Compound	System	Theory	Remark	Result
Sn at the coincidence interface of Mo(110) with N-terminated wurtzite AlN(000-1)	one solute atom per 0.84 nm², matched at 6:5 surface cells, rotated by 19.5°, AlN strained by 1.4% and -0.6%	DFT-r2SCAN	this method missed its lab check; an idealized interface, with no sites tried inside the AlN; includes a transfer of charge that parted faces wouldn't have	effect of solute on work of separation, per solute atom, Rice-Wang (positive = cohesion-enhancing, negative = embrittling), AlN-side fracture surface carrying the solute -3.44 eV; change in Griffith work of interfacial separation due to the solute, per unit area, solute on the AlN free surface after cleavage -0.65 J/m^2
Cr segregant at the Ti-terminated Ru(0001)/TiN(111) coincidence interface	one impurity atom per 1.01 nm², near-coincidence match of 16:13 surface cells, in-plane rotation 13.9°, misfit accommodated by straining TiN 0.3% and 0.3%	DFT-PBEsol	the same calculation in r2SCAN missed its lab check; an idealized interface, with no sites tried inside the TiN; the conductor would break within itself first	Rice-Wang change in work of separation per solute atom, solute on the Ru fracture surface (negative if embrittling) -0.36 eV
interstitial N at the metastable form of the coincidence interface of Al-terminated θ-CuAl2(001) with Ta-terminated WC-type TaN(0001)	one solute atom per 1.08 nm², matched at 3:15 surface cells, rotated by 15°, TaN strained by 0.1% and -3.7%	DFT-PBEsol	the same calculation in r2SCAN missed its lab check; an idealized interface, with no sites tried inside the TaN; the clean interface may be only metastable; it's nearly two separate defects in one place; may depend strongly on the coverage; the conductor would break within itself first; the fracture surfaces are metastable	effect of solute on work of separation, per solute atom, Rice-Wang (positive = cohesion-enhancing, negative = embrittling), CuAl2-side fracture surface carrying the solute 0.38 eV
Zn at the Σ13 (431)[-111] symmetric tilt grain boundary in fcc Cu	areal solute density 1/0.98 nm⁻²	DFT-r2SCAN	only its sign was checked against measurements	Rice-Wang change in cleavage work per impurity atom (negative when embrittling), impurity left in place on cleavage -0.06 eV; areal change in separation energy caused by the solute, with no solute rearrangement to other sites on the fracture surface -0.01 J/m^2
V at the Cu/TaN coincidence phase boundary, (111) plane of Cu against the Ta-terminated (0001) plane of WC-type TaN	one impurity atom per 0.66 nm², near-coincidence match of 4:3 surface cells, in-plane rotation 30°, misfit accommodated by straining TaN -0.6% and -0.6%	DFT-PBEsol	the same calculation in r2SCAN missed its lab check; an idealized interface, with no sites tried inside the TaN; the conductor would break within itself first	Rice-Wang change in work of separation per solute atom, solute on the Cu fracture surface (negative if embrittling) 0.55 eV
Ge at the coincidence-lattice interface between Cu(111) and Si-terminated 3C-SiC(111)	one impurity atom per 0.72 nm², near-coincidence match of 13:9 surface cells, in-plane rotation 13.9°, misfit accommodated by straining SiC -1.4% and -1.4%	DFT-PBEsol	the same calculation in r2SCAN missed its lab check; an idealized interface, with no sites tried inside the SiC; the conductor would break within itself first	Rice-Wang change in work of separation per solute atom, solute on the Cu fracture surface (negative if embrittling) -0.43 eV
Mo at the Σ3 (112)[1-10] symmetric tilt grain boundary in bcc W	one solute atom per 0.74 nm²	RPBE	only its sign in r2SCAN was checked against measurements	Rice-Wang strengthening energy per solute atom (positive = strengthening, negative = embrittling), solute in its most stable site on either fracture surface -0.28 eV
interstitial F at the coincidence interface of tetragonal MoSi2(110) with TiN(001)	one solute atom per 1.06 nm², matched at 6:12 surface cells, rotated by 1.7°, TiN strained by 2.7% and -3.8%	RPBE	the same calculation in r2SCAN missed its lab check; an idealized interface, with no sites tried inside the TiN	effect of solute on work of separation, per solute atom, Rice-Wang (positive = cohesion-enhancing, negative = embrittling), MoSi2-side fracture surface carrying the solute -2.50 eV
Ni at the Mo/TaN coincidence phase boundary, (110) plane of Mo against the Ta-terminated (0001) plane of WC-type TaN	one impurity atom per 1.05 nm², near-coincidence match of 15:14 surface cells, in-plane rotation 0.4°, misfit accommodated by straining TaN 1.4% and -0.7%	RPBE	the same calculation in r2SCAN missed its lab check; an idealized interface, with no sites tried inside the TaN	effect of solute on work of separation, per solute atom, Rice-Wang (positive = cohesion-enhancing, negative = embrittling), TaN-side fracture surface carrying the solute -0.76 eV
Mg substituting for Al at the Σ3 (112)[1-10] symmetric tilt grain boundary in CsCl-type RhAl	one solute atom per 0.87 nm²	DFT-r2SCAN	not checked against measurements	Rice-Wang strengthening energy per solute atom (positive = strengthening, negative = embrittling), solute in its most stable site on either fracture surface -0.22 eV; change in work of separation per unit area (solute at its most stable site on either fracture surface) -0.04 J/m^2; ΔE_seg,surf vs substitutional site in bulk RhAl, most stable site on either fracture surface, negative if bound -0.14 eV
Ru at a Si site of the [001] Σ5 (310) symmetric tilt grain boundary in C1 (CaF2-type) CoSi2	areal solute density 1/0.89 nm⁻²	DFT-r2SCAN	not checked against measurements; the host has moments that may be an artifact; the fracture surfaces are metastable	Rice-Wang change in cleavage work per impurity atom (negative when embrittling), impurity left in place on cleavage 0.42 eV; areal change in separation energy caused by the solute, with no solute rearrangement to other sites on the fracture surface 0.08 J/m^2; surface binding energy of the solute with respect to a substitutional site in bulk CoSi2, solute left in place on cleavage, negative for binding -0.87 eV
substitutional P on an Ni site at the coincidence interface between Pnma NiSi(010) and Ta-terminated WC-type TaN(0001)	one impurity atom per 1.42 nm², near-coincidence match of 5:19 surface cells, in-plane rotation 7.4°, misfit accommodated by straining TaN 3.5% and -3%	DFT-PBEsol	the same calculation in r2SCAN missed its lab check; an idealized interface, with no sites tried inside the TaN; the conductor would break within itself first	effect of solute on work of separation, per solute atom, Rice-Wang (positive = cohesion-enhancing, negative = embrittling), TaN-side fracture surface carrying the solute -1.76 eV
grain-boundary O in fcc Au, S11 (113)[1-10] symmetric tilt boundary	areal solute density 1/0.71 nm⁻²	DFT-r2SCAN	only its sign was checked against measurements	Rice-Wang strengthening energy per solute atom (positive = strengthening, negative = embrittling), solute in its most stable site on either fracture surface -0.87 eV; change in work of separation per unit area (solute at its most stable site on either fracture surface) -0.20 J/m^2
Ge at the coincidence boundary between Mo (110) and Ru (0001)	area per solute 1.05 nm², surface cell ratio 15:16, relative rotation 24.7°, residual Ru strain 3% / 0.9%	DFT-r2SCAN	this method missed its lab check; an idealized interface, with no sites tried inside the Ru	Rice-Wang change in work of separation per solute atom, solute on the Ru fracture surface (negative if embrittling) -0.66 eV; change in the Griffith work of interfacial separation due to the solute (solute on the Ru fracture surface) -0.10 J/m^2
substitutional Mg (for Cu) at the Al-terminated θ-CuAl2 (001) ‖ TiN (001) coincidence-site interface	one impurity atom per 0.72 nm², near-coincidence match of 1:4 surface cells, in-plane rotation 0°, misfit accommodated by straining TiN 0.3% and 0.3%	RPBE	the same calculation in r2SCAN missed its lab check; an idealized interface, with no sites tried inside the TiN	effect of solute on work of separation, per solute atom, Rice-Wang (positive = cohesion-enhancing, negative = embrittling), CuAl2-side fracture surface carrying the solute -0.36 eV
C substituting for Si at the coincidence interface of tetragonal MoSi2(110) with Si-terminated 3C-SiC(111)	one solute atom per 0.71 nm², matched at 4:9 surface cells, rotated by 0.1°, SiC strained by -2% and -2.3%	DFT-r2SCAN	this method missed its lab check; an idealized interface, with no sites tried inside the SiC; a lower, rearranged form isn't counted; includes a transfer of charge that parted faces wouldn't have	effect of solute on work of separation, per solute atom, Rice-Wang (positive = cohesion-enhancing, negative = embrittling), SiC-side fracture surface carrying the solute -0.45 eV; change in Griffith work of interfacial separation due to the solute, per unit area, solute on the SiC free surface after cleavage -0.10 J/m^2
Ti substituting for Mo at the tetragonal MoSi2(110)/Ta-terminated WC-type TaN(0001) coincidence interface	one impurity atom per 0.71 nm², near-coincidence match of 4:9 surface cells, in-plane rotation 0.1°, misfit accommodated by straining TaN 2.8% and 2.5%	DFT-r2SCAN	this method missed its lab check; an idealized interface, with no sites tried inside the TaN; the host has moments that may be an artifact; the conductor would break within itself first	effect of solute on work of separation, per solute atom, Rice-Wang (positive = cohesion-enhancing, negative = embrittling), TaN-side fracture surface carrying the solute 1.23 eV; change in Griffith work of interfacial separation due to the solute, per unit area, solute on the TaN free surface after cleavage 0.28 J/m^2
Ta at the Ru(0001)/N-terminated wurtzite AlN(000-1) coincidence interface	one impurity atom per 0.76 nm², near-coincidence match of 4:3 surface cells, in-plane rotation 30°, misfit accommodated by straining AlN 0.5% and 0.5%	DFT-PBEsol	the same calculation in r2SCAN missed its lab check; an idealized interface, with no sites tried inside the AlN; includes a transfer of charge that parted faces wouldn't have	effect of solute on work of separation, per solute atom, Rice-Wang (positive = cohesion-enhancing, negative = embrittling), AlN-side fracture surface carrying the solute -2.38 eV
substitutional Cu on Rh sites at the RhAl(110)/O-terminated α-quartz SiO2(0001) coincidence interface	one impurity atom per 1.25 nm², near-coincidence match of 10:6 surface cells, in-plane rotation 0°, misfit accommodated by straining SiO2 0.9% and -1.1%	DFT-r2SCAN	this method missed its lab check; an idealized interface, with no sites tried inside the SiO2; the partner has distorted; the conductor would break within itself first; the fracture surfaces are metastable; the bare oxygen-rich face may have a lower form	effect of solute on work of separation, per solute atom, Rice-Wang (positive = cohesion-enhancing, negative = embrittling), RhAl-side fracture surface carrying the solute 0.40 eV; change in Griffith work of interfacial separation due to the solute, per unit area, solute on the RhAl free surface after cleavage 0.05 J/m^2
interstitial oxygen at the (114)/[1-10] symmetric tilt boundary in MoSi2 (C11b structure)	areal solute density 1/0.81 nm⁻²	RPBE	not checked against measurements; the fracture surfaces are metastable	Rice-Wang change in cleavage work per impurity atom (negative when embrittling), impurity left in place on cleavage -1.80 eV
gallium at the coincidence-lattice interface between the (001) faces of Mo and TiN	one impurity atom per 0.79 nm², near-coincidence match of 8:9 surface cells, in-plane rotation 45°, misfit accommodated by straining TiN -0.7% and -0.7%	DFT-r2SCAN	this method missed its lab check; an idealized interface, with no sites tried inside the TiN	Rice-Wang change in work of separation per solute atom, solute on the Mo fracture surface (negative if embrittling) -0.26 eV; change in the Griffith work of interfacial separation due to the solute (solute on the Mo fracture surface) -0.05 J/m^2
Mn substituting for Ti at the coincidence interface of C54 TiSi2(001) with Ti-terminated TiN(111)	one solute per 1.38 nm² of interface, 7:19 surface-cell match, rotation angle 4.2°, TiN under -3.1% and -3.6% in-plane strain, a shortest, c longest	DFT-PBEsol	the same calculation in r2SCAN missed its lab check; an idealized interface, with no sites tried inside the TiN; the host has moments that may be an artifact; the interface was relaxed in a higher electronic state; the conductor would break within itself first	effect of solute on work of separation, per solute atom, Rice-Wang (positive = cohesion-enhancing, negative = embrittling), TiN-side fracture surface carrying the solute 2.24 eV
Ge at the Cu/TiN coincidence phase boundary with (111) planes facing each other and Ti-terminated TiN	one impurity atom per 0.66 nm², near-coincidence match of 4:3 surface cells, in-plane rotation 30°, misfit accommodated by straining TiN -2.4% and -2.4%	RPBE	the same calculation in r2SCAN missed its lab check; an idealized interface, with no sites tried inside the TiN; the conductor would break within itself first	effect of solute on work of separation, per solute atom, Rice-Wang (positive = cohesion-enhancing, negative = embrittling), TiN-side fracture surface carrying the solute -0.37 eV
WSi2 (C11b) (211) twin boundary with Mo on Si sites	areal solute density 1/0.85 nm⁻²	DFT-PBEsol	not checked against measurements	Rice-Wang change in cleavage work per impurity atom (negative when embrittling), impurity left in place on cleavage 0.52 eV
Zn at the Σ7 (321)[-111] symmetric tilt grain boundary in fcc Ir	one solute atom per 0.83 nm²	DFT-PBEsol	only its sign in r2SCAN was checked against measurements	Rice-Wang strengthening energy per solute atom (positive = strengthening, negative = embrittling), solute in its most stable site on either fracture surface -1.50 eV
Ta substituting for Cu at the (112)[1-10] symmetric tilt grain boundary in θ-CuAl2	one solute atom per 0.83 nm²	DFT-PBEsol	not checked against measurements; may depend strongly on the coverage; the fracture surfaces are metastable	Rice-Wang change in cleavage work per impurity atom (negative when embrittling), impurity left in place on cleavage 0.94 eV
interstitial O at the Σ3 (112)[1-10] symmetric tilt grain boundary in rock-salt TiN	areal solute density 1/0.88 nm⁻²	DFT-r2SCAN	not checked against measurements	Rice-Wang strengthening energy per solute atom (positive = strengthening, negative = embrittling), solute in its most stable site on either fracture surface -1.94 eV; change in work of separation per unit area (solute at its most stable site on either fracture surface) -0.35 J/m^2; surface binding energy of the solute with respect to an interstitial site in bulk TiN, most stable site on either fracture surface, negative for binding -7.54 eV
W substituting for Al at the coincidence interface of NiAl(110) with bcc Ta(110)	area per solute 0.70 nm², surface cell ratio 2:3, relative rotation 0°, residual Ta strain 0.1% / 0.1%	DFT-PBEsol	the same calculation in r2SCAN missed its lab check; an idealized interface, with no sites tried inside the Ta; the conductor would break within itself first	Rice-Wang change in work of separation per solute atom, solute on the Ta fracture surface (negative if embrittling) 2.84 eV
Mn substituting for Si at the coincidence interface of tetragonal MoSi2(110) with β-Si3N4(0001)	one solute atom per 0.53 nm², matched at 3:1 surface cells, rotated by 29.9°, Si3N4 strained by 3.1% and 2.8%	DFT-r2SCAN	this method missed its lab check; an idealized interface, with no sites tried inside the Si3N4; the fracture surfaces are metastable	effect of solute on work of separation, per solute atom, Rice-Wang (positive = cohesion-enhancing, negative = embrittling), MoSi2-side fracture surface carrying the solute -0.21 eV; change in Griffith work of interfacial separation due to the solute, per unit area, solute on the MoSi2 free surface after cleavage -0.06 J/m^2
Ta at the coincidence interface of Rh(111) with Ta-terminated WC-type TaN(0001)	one impurity atom per 1.00 nm², near-coincidence match of 16:13 surface cells, in-plane rotation 13.9°, misfit accommodated by straining TaN 1.5% and 1.5%	DFT-PBEsol	the same calculation in r2SCAN missed its lab check; an idealized interface, with no sites tried inside the TaN; the conductor would break within itself first	Rice-Wang change in work of separation per solute atom, solute on the Rh fracture surface (negative if embrittling) -0.42 eV
Ti at the Ir(111)/N-terminated wurtzite AlN(000-1) coincidence interface	one impurity atom per 0.77 nm², near-coincidence match of 4:3 surface cells, in-plane rotation 30°, misfit accommodated by straining AlN 1% and 1%	RPBE	the same calculation in r2SCAN missed its lab check; an idealized interface, with no sites tried inside the AlN; the fracture surfaces are metastable; includes a transfer of charge that parted faces wouldn't have	effect of solute on work of separation, per solute atom, Rice-Wang (positive = cohesion-enhancing, negative = embrittling), AlN-side fracture surface carrying the solute -2.39 eV
P at the coincidence boundary between Cu (111) and Ti (0001)	area per solute 0.66 nm², surface cell ratio 4:3, relative rotation 30°, residual Ti strain -0.6% / -0.6%	RPBE	the same calculation in r2SCAN missed its lab check; an idealized interface, with no sites tried inside the Ti; the conductor would break within itself first	Rice-Wang change in work of separation per solute atom, solute on the Ti fracture surface (negative if embrittling) -1.56 eV